Calculated properties

crystal  case  theory  remark  result
TiN(111) with a complete NH monolayer at the would-be N positions  surface N atom (bonded to H and 3 Ti, and to Al of the adsorbate; 0.2 Å above the adsorbate-free surface's top heavy atom) beside the adsorbed product of the step N-H* + AlMe3 → N-AlMe2* + CH4, adsorbed at a surface density of 1.08 × 10¹⁴ per cm²  r2SCAN+rVV10  an idealized termination; the product may have lower forms  interatomic distance between bonded N and H atoms 1.02 Å; minimum N–Ti bond length 2.10 Å; length of the longest nitrogen–titanium bond 2.30 Å; surface–adsorbate N–Al bond length 2.03 Å
hydroxylated monoclinic HfO2(001), with 7.6 bridging OH per nm²  N atom (bonded to 2 H and C, and to Hf of the surface; donating an H bond to O) of intact adsorbed aniline, coverage 0.95 per nm²  r2SCAN+rVV10  -  interatomic distance between bonded N and H atoms 1.02 Å; interatomic distance between bonded N and C atoms 1.42 Å; N–Hf bond length to the surface 2.43 Å; H···O distance of the donated hydrogen bond 2.15 Å; height along the surface normal, measured from the adsorbate-free slab's topmost heavy atom 1.0 Å
α-cristobalite SiO2(101) with 4.9 single silanols per nm²  N atom (in H3N2Ni; bonded to H, N and Ni; accepting an H bond from O) of the adsorbed product of the step O-Ni(acac)* + N2H4 → O-Ni(NHNH2)* + Hacac (earlier: Ni(acac)2 binds at O-H and loses acac as Hacac), coverage 0.61 per nm²  r2SCAN+rVV10  the product may have lower forms  interatomic distance between bonded N and H atoms 1.02 Å; d(N–N) 1.41 Å; interatomic distance between bonded N and Ni atoms 1.81 Å; H···A distance as acceptor A in O–H···A 1.68 Å; height along the surface normal, measured from the adsorbate-free slab's topmost heavy atom 1.8 Å